rev-vdW-DF2 predicts that Sb2Te3 (space group R-3m) (tetradymite structure, in tension along [2-1-10], other stresses relaxed) (remark: past the first instability in r2SCAN+rVV10) has a true tensile stress (at 22.5% tensile strain) of 6.12 GPa, a true tensile stress (at 23.8% tensile strain) of 6.06 GPa and a true tensile stress (at 25% tensile strain) of 5.90 GPa.
RPBE predicts that KTaO3 (space group Pm-3m) (cubic perovskite structure, in tension along [111], other stresses relaxed) (remark: past the first instability in r2SCAN) has a true tensile stress (at 45% tensile strain) of 63.6 GPa, a true tensile stress (at 47.5% tensile strain) of 63.8 GPa, a true tensile stress (at 50% tensile strain) of 63.7 GPa, a true tensile stress (at 52.5% tensile strain) of 63.2 GPa and a true tensile stress (at 55% tensile strain) of 62.5 GPa.
DFT (r2SCAN) predicts that Cu (space group No. 225) (tensile axis ∥ [211], all other σij = 0) (remark: past the first instability in r2SCAN) has a true tensile stress (at 10% tensile strain) of 12.1 GPa, a true tensile stress (at 12.5% tensile strain) of 13.5 GPa, a true tensile stress (at 15% tensile strain) of 14.4 GPa, a true tensile stress (at 17.5% tensile strain) of 14.8 GPa, a true tensile stress (at 20% tensile strain) of 15.0 GPa and a true tensile stress (at 22.5% tensile strain) of 14.6 GPa.
DFT-PBEsol gives Si3W5 (space group No. 140) (W5Si3-type, uniaxial tension along [001], other stress components relaxed) a true tensile stress (at 1% tensile strain) of 3.41 GPa, a true tensile stress (at 2.5% tensile strain) of 7.62 GPa and a true tensile stress (at 5% tensile strain) of 13.4 GPa.